Calculated properties

formula  space group  system  theory  result
HfPt₃Se₄Te₄  P3m1  -  r²SCAN+D3(BJ)  lattice parameter a 7.681 angstrom; density 8.853 g/cm³; ⟨d_NN⟩ 2.594 angstrom; average interlayer distance d 5.838 angstrom
ordered Hf₀.₂Ti₀.₈N(001) surface  Immm  thickness t = 22.9 Å  DFT (PBE)  electronic DOS in a window of about ±0.2 eV centered on the Fermi energy 0.447 states/eV per atom